First-principles data

With r2SCAN meta-GGA, we obtain for Zr2Hf6N (Fm-3m, no. 225) a 11 component of the elastic stiffness tensor in Voigt notation of 157 GPa, a 12 component of the elastic stiffness tensor in Voigt notation of 94.8 GPa and a 44 component of the elastic stiffness tensor in Voigt notation of 78.3 GPa.
Calculations on NiBaN (P4/mmm, no. 123) with r2SCAN meta-GGA yield a reflectance at a wavelength of 450 nm of 34 %, a reflectance at a wavelength of 550 nm of 40 %, a reflectance at a wavelength of 633 nm of 41 % and a reflectance at a wavelength of 650 nm of 41 %.
Calculations on BiRhBa3 (Pm-3m, no. 221) with r2SCAN+rVV10 yield a N(EF) with SOC of 0.21 per eV per atom.
With r2SCAN meta-GGA, we obtain for PtIr3Zr2Si4 (P-4m2, no. 115) an average Bader charge of Zr of 1.78 e, an average Bader charge of Ir of -2.51 e, an average Bader charge of Pt of -1.44 e and an average Bader charge of Si of 1.35 e.
With r2SCAN meta-GGA, we obtain for Ba2PuO6H (P1, no. 1) an electron band mass of 27.00 m₀.
Calculations on La2Pt4AgSn3 (P-4m2) with r2SCAN meta-GGA yield a real permittivity ε′ at 633 nm of 0.38 and an imaginary relative permittivity (2nk) at 633 nm of 15.
With r2SCAN meta-GGA, we obtain for Ti2FeRh (P4/mmm) a mean Bader basin volume V_Bader of Ti of 9.8 Å^3, a mean Bader basin volume V_Bader of Fe of 16.3 Å^3 and a mean Bader basin volume V_Bader of Rh of 20.6 Å^3.
Calculations on AgRhBa4 (C2/c, no. 15) with r2SCAN+rVV10 (remark: metallic, and in good metals electrons carry most of the heat) yield a bulk-to-shear modulus ratio of 2.61, a longitudinal elastic wave velocity (vl) of 2.08 km s⁻¹, a vt of 1.05 km s⁻¹, an average sound velocity of 1.17 km s⁻¹, a ΘD of 101 K and an amorphous limit of the lattice thermal conductivity of 0.20 W/m·K.
With r2SCAN meta-GGA, we obtain for AlTi2Hf (Cmcm, no. 63) (remark: metallic, and in good metals electrons carry most of the heat) a bulk-to-shear modulus ratio of 1.85, a longitudinal elastic wave velocity (vl) of 5.23 km s⁻¹, a vt of 2.93 km s⁻¹, an average sound velocity of 3.26 km s⁻¹, a ΘD of 371 K and an amorphous limit of the lattice thermal conductivity of 0.90 W/m·K.
With r2SCAN meta-GGA, we obtain for Cs2RaZn3F12 (R-3m) an average Bader charge of Cs of 0.95 e, an average Bader charge of Ra of 1.78 e, an average Bader charge of Zn of 1.67 e and an average Bader charge of F of -0.72 e.
With r2SCAN meta-GGA, we obtain for GaInTi6 (P-6m2, no. 187) a calculated band gap Eg of 0.00 eV.
With r2SCAN meta-GGA, we obtain for Ba3AgSi2O8 (C2/m) (remark: elastically unstable) a 11 component of the elastic stiffness tensor in Voigt notation of 154 GPa, a 12 component of the elastic stiffness tensor in Voigt notation of 57.4 GPa, a 13 component of the elastic stiffness tensor in Voigt notation of 52.1 GPa, a 22 component of the elastic stiffness tensor in Voigt notation of 129 GPa, a 23 component of the elastic stiffness tensor in Voigt notation of 42.6 GPa and a 33 component of the elastic stiffness tensor in Voigt notation of 187 GPa.
Calculations on Sr2ZnGe2OS6 (P-421m) with r2SCAN shifted to the HSE06 gap yield an index of refraction at 589 nm for light polarized perpendicular to the c-axis of 2.16 and a refractive index nc at 589 nm of 2.28.
Calculations on C21H40N8O11 (P1, no. 1) with r2SCAN+rVV10 yield an electron occupation of the 2p subshell per carbon atom of 2.5, a barycentre of the filled part of the C 2p band referenced to the valence band edge Ev of -5.05 eV, an electron occupation of the 1s subshell per hydrogen atom of 0.6, a barycentre of the filled part of the H 1s band referenced to the valence band edge Ev of -5.68 eV, an electron occupation of the 2p subshell per oxygen atom of 4.8 and a barycentre of the filled part of the O 2p band referenced to the valence band edge Ev of -3.14 eV.
Calculations on MgPSeS2 (C2/m) with r2SCAN + spin-orbit coupling yield an energy separation of the spin-split valence bands of 0.00 meV, a spin-splitting parameter α of the valence band of 0.00 eV Å, a SOC-induced conduction-band spin splitting of 0.00 meV and a conduction-band spin-splitting constant α of 0.00 eV Å.
With r2SCAN meta-GGA, we obtain for Ti2NiB2 (Cmmm) an abs(CQ) for Ni of 12.5 MHz, a max. NQR freq. (Ni) of 6.26 MHz, a principal component of the electric field gradient at the boron site of 0.18 ×10²¹ V/m², an EFG asymmetry parameter η at the B site of 0.49, an abs(CQ) for B of 0.175 MHz and a max. NQR freq. (B) of 0.091 MHz.